SevenNet-0 (machine-learned potential) run on InGaSe2, Pb substituting for In in a sheet, 1 in 9 finished: energy of substitution = 0.57 eV
LDA run on Al1 As2 Ga1 (space group P3m1), Sn dopant on an Al site, (0001)-oriented, in-plane biaxial strain of -0.8%, 1 of 9 sites doped (remark: doubtful: it includes the strain energy of another functional's geometry) finished: energy of substitution = 1.70 eV
PBE run on Cl3 P1 Y2 (space group P4/mmm), S dopant on a P site, 1/4 substitution finished: energy of substitution = -2.05 eV
PBEsol run on CuPt-type InGaAs2, Pb dopant on an In site, 1/7 substitution (remark: doubtful) finished: energy of substitution = 0.98 eV
PBE run on W2Se3Te (space group P3m1), P substituting for Te, 1 in 4 (remark: doubtful: it includes the strain energy of another functional's geometry) finished: energy of substitution = 0.00 eV
MACE-MPA-0 (machine-learned potential) run on Si11 Sn1 (space group P3m1), P dopant on a Si site (site 7 of 11), 1/44 substitution finished: energy of substitution = 0.02 eV
LDA run on Al1 As6 Ga2 In3 (space group P3m1), Ge dopant on an As site (site 6 of 6), 1/18 substitution (remark: doubtful: it includes the strain energy of another functional's geometry) finished: energy of substitution = 1.37 eV
MACE-MPA-0 (machine-learned potential) run on Mn2AlB2 MAB phase, Br dopant on a B site, 1/10 substitution finished: energy of substitution = 7.99 eV
MACE-MPA-0 (machine-learned potential) run on C1 N3 Zr4 (space group Cmmm), S dopant on a N site (site 2 of 2), 1/12 substitution finished: energy of substitution = 1.42 eV
PBE run on K1 Li2 Na1 Se2 (space group P4mm), Sb dopant on a Se site (site 1 of 2), 1/8 substitution finished: energy of substitution = 3.07 eV
LDA run on delta-WN (space group P-6m2), S dopant on a N site, 1/18 substitution (remark: doubtful: it includes the strain energy of another functional's geometry) finished: energy of substitution = 2.53 eV
vdW-DF-C09 run on Ba2 O6 Pb1 Zr1 (space group Fm-3m), La dopant on a Ba site, 1/8 substitution (remark: doubtful: it includes the strain energy of another functional's geometry) finished: energy of substitution = 0.10 eV
MACE-MPA-0 (machine-learned potential) run on B2 Co2 Y1 (space group I4/mmm), Fe dopant on a Co site, 1/10 substitution finished: energy of substitution = 0.20 eV
PBEsol run on YSc3AlN5 (space group Cm), O substituting for N (next to 4 Sc and 2 Y), 1 in 15 finished: energy of substitution = -3.16 eV
MS2 run on Hf1 N2 Zr1 (space group P4/mmm), W dopant on a Zr site, (001)-oriented, in-plane biaxial strain of -0.8%, 1 of 8 sites doped (remark: doubtful: it includes the strain energy of another functional's geometry) finished: energy of substitution = 3.92 eV
MACE-MPA-0 (machine-learned potential) run on CuPt-ordered InAlP2, Sn dopant on a P site (next to 3 Al and 1 In), 1/14 substitution finished: energy of substitution = 1.26 eV
PBE run on Zn2SiO4-II, Au dopant on a Zn site, 1/8 substitution finished: energy of substitution = 4.53 eV
PBE+D3(BJ) run on Ga1 In5 P6 (space group Pm), Ge dopant on an In site (site 1 of 5), 1/10 substitution (remark: doubtful: it includes the strain energy of another functional's geometry) finished: energy of substitution = 0.97 eV
PBEsol run on C1 In1 Nb1 Ti1 (space group P-6m2), Ag dopant on an In site (next to 6 In and 6 Nb), 1/8 substitution finished: energy of substitution = 0.91 eV
LDA run on Al1 Ga7 N8 (space group Cm), P dopant on a N site (site 2 of 6), 1/24 substitution (remark: doubtful: it includes the strain energy of another functional's geometry) finished: energy of substitution = 2.78 eV
r²SCAN+D3(BJ) run on WMoS4 (space group R3m), Sb substituting for S (site 4 of 4), 1 in 16 finished: energy of substitution = 2.64 eV
PBEsol run on Ge5 Si3 (space group P-43m), Bi dopant on a Ge site (next to 4 Ge), 1/20 substitution finished: energy of substitution = 1.37 eV
PET-OMat-S (machine-learned potential) run on PdSe2 (space group Pa-3), I substituting for Se, 1 in 16 finished: energy of substitution = 0.81 eV
PBEsol run on SnGe6Si3 (space group Cm), P substituting for Si (site 1 of 3), 1 in 9 finished: energy of substitution = 0.41 eV